gas-phase ion-pair formation e⁻ + Pd(NH2)(acac) → Pd(NH2)⁺ + acac⁻ + e⁻, acac: acetylacetonato
functional: PBE0-D3(BJ)//ωB97X-D3(BJ)
remark: not checked against measurements
thermochemical threshold energy at 0 K: 7.93 eV

monoclinic hafnium(IV) oxide, pair made of Ba substituting for Hf and F substituting for O, 3-fold Hf-coordinated O site, mean distance 2.08 Å, total magnetic moment 0 μB for q = +1 and 1 μB for q = 0
functional: hybrid DFT (HSE06)
remark: one charge is never the lowest (negative U); such values missed their lab check
effective phonon energy (charge +1, along the +1/0 configuration coordinate): 45 meV
relaxation energy (charge 0, from the geometry of charge +1): 4.04 eV
Huang Rhys factor (charge 0, from the geometry of charge +1): 130
effective phonon energy (charge 0, along the +1/0 configuration coordinate): 29 meV

CH₃CH₂I* → CH₃CHI* + H* step on ruthenium(0001) carrying 3.1 preadsorbed N,N'-dimethylacetamidinate (Me-amd) ligands per nm², 1.59 nm² cell, Me-amd: N,N'-dimethylacetamidinate
functional: RPBE//rev-vdW-DF2
remark: the barrier may be too high, as the path starts above the reactants' lowest state; further bonds break past the saddle
reverse activation barrier from the separately adsorbed products: 0.34 eV
energy of the transition state relative to the gas-phase reactant: 3.56 eV

OH-terminated α-cristobalite SiO₂(101) bearing 4.9 single Si–OH groups per square nanometer, surface O atom (bonded to Si, and to Ta of the adsorbate; level with the adsorbate-free surface's top heavy atom) beside the adsorbed product of the step O-Ta(NMe2)4* + H → O-Ta(NMe2)3* + HNMe2 (earlier: Ta(NMe2)5 binds at O-H and loses NMe2 as HNMe2), surface coverage 0.61 nm⁻²
functional: r²SCAN ΔSCF on r²SCAN+rVV10 geometries
remark: its lab check passed, but had no case like this; the product may have lower forms
core-level O 1s binding energy (from the vacuum level of the adsorbate-free surface, calibrated to one measured line): 536.68 eV
core-level O 1s binding-energy shift (relative to the substrate's own line): -1.29 eV
initial-state part of the O 1s shift (relative to the substrate's own line): -0.51 eV
final-state (screening) part of the O 1s shift (relative to the substrate's own line): -0.78 eV

gaseous SnH(NH2), name: amidohydridotin
functional: G0W0@ωB97X-D3(BJ)//ωB97X-D3(BJ)
remark: not checked against measurements
binding energy of occupied level 2 (counted from the highest, with levels of like energy grouped): 9.8 eV
binding energy of occupied level 3 (counted from the highest, with levels of like energy grouped): 11.9 eV
binding energy of occupied level 4 (counted from the highest, with levels of like energy grouped): 16.0 eV
binding energy of occupied level 5 (counted from the highest, with levels of like energy grouped): 16.2 eV
binding energy of occupied level 6 (counted from the highest, with levels of like energy grouped): 26.0 eV

H interstitial defect in a low-density amorphous InGaZnO₄ network (4.75 g cm⁻³), simulation cell of 168 atoms, sample ID 4
functional: r²SCAN + transition-state theory
remark: a learned potential made the glass; the activation energy is too high, to judge by measurements
activation energy of the defect's diffusivity (charge +1, 100 to 400 °C): 1.04 eV

slab model of the monoclinic Hf₀.₅Zr₀.₅O₂ (001) surface (P21/c, free-standing, 6 cation layers), planes alternating Hf and Zr, 2×1 in-plane supercell, unpassivated, 1 Ba substituting Hf plus 1 O vacancy per 53 Å² surface cell, dopants in the second cation layer from the lower-vacuum-level face of the undoped film
functional: r²SCAN+rVV10
remark: not checked against measurements
solution energy (taking up rock-salt BaO and giving off monoclinic HfO2): 0.563 eV per Ba
change on doping in the vacuum-level step (face with the higher vacuum level before doping minus face with the lower vacuum level before doping): 0.35 eV

amorphous In-Ga-Zn oxide (In:Ga:Zn = 5:1:6), Zn atom (bonded to 4 O; 3.94 Å from the defect) at an O vacancy holding one H (charge -1; as H on metal; the missing O was bonded to 4 In; nearest metals In at 1.5 Å, In at 2.1 Å, In at 2.2 Å, In at 2.5 Å and Zn at 3.7 Å)
functional: DFT (r2SCAN)
remark: not checked against measurements; a learned potential made the glass; it may ionize in a larger cell; metals trap two of the electrons, and in HSE06 such forms are almost never as stable as charge +1; without the cell's charged background, about 0.2 eV higher per unit of positive charge; with the core hole its sign may differ
initial-state Zn 1s binding-energy shift (relative to its element's mean in the defect-free film): -0.11 eV
initial-state Zn 1s binding-energy shift (relative to the same atom without the defect): -0.09 eV

non-crystalline In-Ga oxide of metal composition In:Ga = 1:2, O atom (bonded to 2 In and 1 Ga; 2.71 Å from the defect) at an O vacancy holding one H (charge -1; as H on metal; the missing O was bonded to 3 In and 1 Ga; nearest metals Ga at 1.8 Å, In at 2.2 Å, In at 2.4 Å, In at 2.7 Å and Ga at 2.8 Å)
functional: DFT (r2SCAN)
remark: not checked against measurements; a learned potential made the glass; metals trap two of the electrons, and in HSE06 such forms are almost never as stable as charge +1; includes a lasting rearrangement of the glass; without the cell's charged background, about 0.2 eV higher per unit of positive charge; with the core hole its sign may differ
initial-state O 1s binding-energy shift (relative to its element's mean in the defect-free film): -0.18 eV
initial-state O 1s binding-energy shift (relative to the same atom without the defect): -0.05 eV

bare beta-Si₃N₄ (0001), band of the C-C stretch of CH3 bonded to C (mixed with the N-C stretch of CH3 bonded to N; the 2nd highest in wavenumber of 3 such; 2 modes per cell) at the reacting site after the step Hf(NEtMe)4 → Hf(NEtMe)3* + NEtMe*, simulation cell of 1.5 nm²
functional: DFT (PBEsol)
remark: not checked against measurements; the product may have lower forms; rough, from few k-points
infrared intensity (per cell, summed over both in-plane directions): 32 km/mol

the gas-phase reaction [Sc(SiH3)3]2 → 2 Sc(SiH3)3
functional: PBE0-D3(BJ)
remark: not checked against measurements
reaction entropy at 298 K and 1 bar: 262 J/(mol K)

gaseous TiOF, name: fluorooxotitanium
functional: binary-encounter-Bethe (BEB) theory on G0W0 levels//ωB97X-D3(BJ)
remark: not checked against measurements
electron-impact ionization rate coefficient (Maxwellian electrons, kT = 2 eV): 1.8e-16 m³/s
electron-impact ionization rate coefficient (Maxwellian electrons, kT = 3 eV): 1.4e-15 m³/s
electron-impact ionization rate coefficient (Maxwellian electrons, kT = 5 eV): 9e-15 m³/s
electron-impact ionization rate coefficient (Maxwellian electrons, kT = 10 eV): 4.6e-14 m³/s